First-principles data

formula & space group & system & theory & remark & result \\
\hline
isolated neutral Y–Tl atom pair & - & lowest electronic state found, classical scattering by the repulsive part of the potential, by centre-of-mass energy & scalar-relativistic CCSD(T) & not checked against measurements; less sure, as one determinant describes the pair poorly & diffusion cross-section Q⁽¹⁾ at E = 100 eV 5.67 Å²; diffusion cross-section Q⁽¹⁾ at E = 300 eV 3.57 Å²; diffusion cross-section Q⁽¹⁾ at E = 1000 eV 2.04 Å²; diffusion cross-section Q⁽¹⁾ at E = 3000 eV 1.12 Å² \\
CH$_{3}$C(CH)N surface species on an Al$_{3}$Ta(110) slab with aluminum termination & - & - & optB88-vdW//rev-vdW-DF2 & the same calculation in rev-vdW-DF2 missed its lab check & formation energy relative to CH$_{4}$(g), NH$_{3}$(g) and H$_{2}$(g) 2.38 eV \\
amorphous In-Ga-Zn-O (In:Ga:Zn = 2:1:2) & - & O atom (bonded to 1 In, 1 Ga and 2 Zn; 2.90 Å from the defect) (the higher in coupling of 2 such) at an O vacancy (charge 0; the missing O was bonded to 1 In, 1 Ga and 1 Zn; nearest metals Ga at 1.5 Å, Zn at 1.6 Å, In at 2.2 Å, Zn at 3.3 Å and Zn at 3.4 Å) & LAK on r²SCAN geometries & such values missed their lab check; a learned potential made the glass & ¹⁷O quadrupolar coupling constant C_Q 2.85 MHz \\
diamond cubic Si & Fd-3m & Zn on Si's site next to interstitial H, charge 0, spin 1/2, about C1 symmetry, nucleus: Si with 4 Si at 2.35 to 2.36 Å, 3.76 Å from the atom with the most spin & DFT-HSE06 & probably depends on the cell's size & Voronoi spin population of the atom 0.025 electrons; s contribution to the site's PAW-sphere spin magnetisation 0.001 electrons; p-projected spin magnetization within the atom's PAW sphere 0.011 electrons; N$_{d}$↑ − N$_{d}$↓ in the atom's PAW sphere 0.001 electrons \\
hydrogenated amorphous silicon, with 10% H (modelled as H12Si108) & - & reaction Si-H + HF → Si-F + H2 of one molecule with one Si-H bond, at one 1.5 Å bond picked as typical, with the attacked Si bonded to H at 1.50, Si at 2.30, Si at 2.30 and Si at 2.36 Å, and the leaving H to 1 Si & transition-state theory on r²SCAN+rVV10 & not checked against measurements; a learned potential made the glass; some cells of the glass have a lower form; may be several orders of magnitude too high; no tunnelling or back reaction & log₁₀ of the pseudo-first-order rate constant per bond in s⁻¹, in equilibrium with gas at 1 bar and 25 °C -14.2 \\
TiN(111) with θ(O) = 1 at the next N sites and θ(H) = 1/3 on top of the O & - & ethanol adsorbed, 0.93 nm² cell & r²SCAN+rVV10 & - & shortest oxygen–hydrogen distance, from the molecule to the surface 1.63 Å; shortest hydrogen–oxygen distance, from the molecule to the surface 1.89 Å; net Bader charge on the adsorbed molecule 0.03 e \\
PFCl$_{2}$ → PCl$_{2}$ + F (gas phase) & - & - & ωB97M-V//ωB97X-D3(BJ) & not checked against measurements & bond dissociation energy (BDE) at 0 K 5.06 eV \\
amorphous InGaZnO$_{4}$ cooled from the melt at 3 K/ps & - & O atom (bonded to 2 In and 1 Zn at 1.94 to 2.10 Å) (the lower in coupling of 2 such), defect-free, quenched sample 3 & LAK on r²SCAN geometries & such values missed their lab check; a learned potential made the glass & ¹⁷O quadrupolar coupling constant C_Q 4.25 MHz \\
isolated neutral Pt–Pb atom pair & - & lowest electronic state found, relative to the separate atoms & scalar-relativistic PBE0 & not checked against measurements; lacks spin-orbit coupling, which matters here & two-body interaction energy at 2 Å separation -0.281 eV; two-body interaction energy at 2.2 Å separation -3.063 eV \\
gas-phase dissociative ionization e⁻ + Hf(NH2)3(NMe2) → Hf(NH2)3 + NMe2⁺ + 2 e⁻ & - & - & r²SCAN-D4//ωB97X-D3(BJ) & not checked against measurements; a ground state's spin is unsure; the ion is taken intact, though it has a lower isomer & thermochemical threshold at 0 K 12.39 eV \\
exchange reaction RhH(CO)$_{4}$(g) + SiH$_{2}$Cl$_{2}$(g) → RhCl(CO)$_{4}$(g) + SiH$_{3}$Cl(g) & - & - & ωB97M-V//ωB97X-D3(BJ) & - & Eckart tunnelling factor κ at 100 °C for the highest TS 1; Eckart tunnelling factor κ at 200 °C for the highest TS 1; Eckart tunnelling factor κ at 300 °C for the highest TS 1; Eckart tunnelling factor κ at 400 °C for the highest TS 1 \\
reaction [Si(C$_{6}$H$_{5}$O$_{2}$)(OH)$_{3}$](aq) ⇌ [Si(C$_{6}$H$_{4}$O$_{2}$)(OH)$_{3}$]⁻(aq) + H⁺(aq) & - & ligand, in any protonation state: catecholate & PBE0-D3(BJ)/SMD//B3LYP-D4 with no outer waters and a literature proton hydration energy & the same calculation in ωB97M-V/SMD missed its lab check; the method's mean absolute error on like measurements is 4.1 log units & acidity constant pK_a at 25 °C 5.4 \\
amorphous indium gallium oxide with an atomic In:Ga ratio of 3:1 & - & O atom (bonded to 2 In and 1 Ga; to 3 In and 1 Ga without the defect; 3.07 Å from the defect) at an O vacancy holding one H (charge -1; as H on metal; the missing O was bonded to 2 In and 1 Ga; nearest metals In at 2.0 Å, In at 2.0 Å, In at 3.4 Å, In at 3.4 Å and In at 3.5 Å) & LAK on r²SCAN geometries & such values missed their lab check; a learned potential made the glass; metals trap two of the electrons, and in HSE06 such forms are almost never as stable as charge +1 & ¹⁷O quadrupolar coupling constant C_Q 3.67 MHz \\
rutile (001) TiO$_{2}$/SnO$_{2}$ SL & - & 1 and 1 cation planes in turn, stress-free, space group Cmm2, the ideal rutile cell's axes a ≤ b & DFT (LDA) & not checked against measurements & lattice parameter a 4.653 Å; unit-cell edge length b 4.653 Å; cell length c 3.051 Å; unit-cell volume per formula unit (V/Z) 33.03 Å³; maximum lattice angle deviation from 90° 0.3 degrees \\
BH$_{3}$ on H-terminated Si$_{0.5}$Ge$_{0.5}$(100)-(2×1), with one H per dimer atom & - & coverage 0.82 per nm², intact & rev-vdW-DF2//r²SCAN+rVV10 & not checked against measurements; one random arrangement of the alloy; counts from the monomer, though the vapour can be largely dimers & E$_{ads}$ (negative for stable adsorption) -0.84 eV \\
gaseous FeCp(SiH3)(CO)2 & - & name: dicarbonyl(cyclopentadienyl)(silyl)iron & ωB97M-V//ωB97X-D3(BJ) & not checked against measurements & ionization energy without geometry relaxation 7.97 eV; electron affinity (adiabatic) 0.50 eV; E(neutral) − E(anion) at the anion's equilibrium geometry 1.01 eV \\
adsorbed Ir monomer on clean NiSi(010) (Miller indices referred to the Pnma cell with shortest edge b) & - & - & transition-state theory on rev-vdW-DF2 with r²SCAN+rVV10's prefactor & the same calculation in r2SCAN+rVV10 missed its lab check on barriers; the adatom is metastable, as it's lower once it enters or rearranges the surface; probably depends on the cell's size; the thin slab distorts; the surface is metastable, as it has a lower form & rate constant k$_{hop}$(25 °C) per path, second easiest direction 5.6e-36 s⁻¹; rate constant k$_{hop}$(100 °C) per path, second easiest direction 2.3e-26 s⁻¹; rate constant k$_{hop}$(250 °C) per path, second easiest direction 2.1e-15 s⁻¹; rate constant k$_{hop}$(400 °C) per path, second easiest direction 2.6e-09 s⁻¹ \\
reaction CH2C* → CHC* + H* on Si-terminated ZrSi2(021) (axes c < a < b) & - & - & rev-vdW-DF2 & - & d$_{TS}$(C-H), breaking bond 1.62 Å; magnitude of the TS imaginary frequency with the slab atoms held fixed 983 cm-1; net Bader charge of the adsorbate at the transition state -2.33 e; zero-point energy correction to the forward activation energy -0.15 eV \\
isolated neutral Al–Cs atom pair & - & lowest electronic state found, relative to the separate atoms & scalar-relativistic MP2 & not checked against measurements & two-body interaction energy at 1.3 Å separation 51.45 eV; two-body interaction energy at 1.4 Å separation 36.92 eV; two-body interaction energy at 1.5 Å separation 26.40 eV; two-body interaction energy at 1.6 Å separation 18.87 eV; two-body interaction energy at 1.8 Å separation 9.717 eV; two-body interaction energy at 2 Å separation 5.065 eV \\
Rh(111) with 6.0 Cl/nm² on the terrace & - & etch step *RhCl2 + *Cl → RhCl3(g) (the Rh is an adatom, and takes Cl from the terrace), 0.99 nm² cell & RPBE//r²SCAN+rVV10 & not checked against measurements; another form of the site takes a further ligand with no barrier; its electronic state is in doubt; r2SCAN+rVV10's magnetism here may be an artefact; the open-shell product is less sure & overall barrier including desorption (largest rise from any state to a later one) 1.35 eV \\
a single Mo adatom at a close-packed step, with Ni in every second site of its edge, of Mo(110) & - & - & r²SCAN+rVV10 & this method missed its lab check on metal adatoms; the adatom is metastable, as it's lower once it enters or rearranges the surface; the slab's magnetism may be an artefact; the added element's arrangement is assumed & adatom adsorption energy at the lower step edge, referenced to the isolated atom (negative if bound) -5.419 eV \\
gas-phase ion-pair formation e⁻ + TeCl(OiPr) → Te(OiPr)⁺ + Cl⁻ + e⁻ & - & - & ωB97M-V//ωB97X-D3(BJ) & not checked against measurements & thermochemical threshold at 0 K 7.21 eV \\
non-crystalline Si$_{3}$N$_{4}$ with 4.3 surface NH$_{2}$ and 4.3 surface NH per square nanometer & - & reaction [C5H7O2]* + Ru(EtCp)(dmpd) → dmpd* + [C5H7O2]Ru(EtCp) (Ru(EtCp)(dmpd) = (2,4-dimethylpentadienyl)(ethylcyclopentadienyl)ruthenium) at a full inhibitor layer of acetylacetone (enol) (bound by Hacac + NH2* → C5H7O2* + NH3; 3.4 per nm²), less one molecule per cell,, 1.16 nm² cell, gas at 10 Pa & transition-state theory on optB88-vdW//r²SCAN+rVV10 & not checked against measurements; crowded by its periodic images; from a constrained structure, not a true saddle; its edge-sharing tetrahedra may be unusually reactive; one patch of a glass that a learned potential made; the final products' energy is unknown; the slab has a lower form; with estimated vibrations & lg(r$_{net}$ / s⁻¹) per site, competing pathways excluded, T = 150 °C -71.9; lg(r$_{net}$ / s⁻¹) per site, competing pathways excluded, T = 250 °C -58.3; lg(r$_{net}$ / s⁻¹) per site, competing pathways excluded, T = 350 °C -49.0 \\
gaseous RhCp(C4H6) & - & name: (butadiene)(cyclopentadienyl)rhodium & binary-encounter-Bethe (BEB) theory on Hartree-Fock orbitals with an ωB97M-V threshold & not checked against measurements; Hartree-Fock's electronic state may differ from DFT's & rate coefficient for ionization by electron impact (Maxwell–Boltzmann distribution, k_BT_e = 2 eV) 1.3e-15 m³/s; rate coefficient for ionization by electron impact (Maxwell–Boltzmann distribution, k_BT_e = 3 eV) 7.5e-15 m³/s; rate coefficient for ionization by electron impact (Maxwell–Boltzmann distribution, k_BT_e = 5 eV) 4e-14 m³/s; rate coefficient for ionization by electron impact (Maxwell–Boltzmann distribution, k_BT_e = 10 eV) 1.9e-13 m³/s \\